Computed values

PBEsol predicts that lithium nickel phosphate (Pnma, #62) (remark: not the ground state) has a magnetic moment per atom of 0.3 μB per atom. PBE gives AuGe2Hg2Pt (R-3m, #166) an atomic volume of 22 Å³/atom. MACE-MPA-0 (machine-learned potential) gives a two-dimensional (2D) nanosheet of tin monoxide an E_f of -1.3 eV atom⁻¹. PBEsol gives molybdenum diboride (P63/mmc, #194) a frequency of the lowest Γ-point optical mode (negative values denote imaginary frequencies) of 119.4 cm^-1.